First-principles data

Formula & Symmetry & Functional & Remark & Result \\
\hline
rhombohedral Ag2Cl6NaSc & R3, rhombohedral & rev-vdW-DF2 & doubtful & directional harmonic mean hole mass ⟨1/mh*⟩⁻¹ 2.890 m0 \\
orthorhombic Se3Sr4Te & Pmmm, orthorhombic & r2SCAN & - & directional harmonic mean hole mass ⟨1/mh*⟩⁻¹ 0.464 m0 \\
tetragonal CuOScTe & P4/nmm, tetragonal & PBEsol & - & directional harmonic mean hole mass ⟨1/mh*⟩⁻¹ 0.402 m0; Hill shear modulus 39.35 GPa; modulus of elasticity (Hill average) 103.2 GPa; elastic tensor component C11 181.3 GPa; elastic tensor component C12 55.40 GPa \\
tetragonal LiNa2NbS4 & P-42m, tetragonal & PBEsol & doubtful & directional harmonic mean hole mass ⟨1/mh*⟩⁻¹ 3.495 m0 \\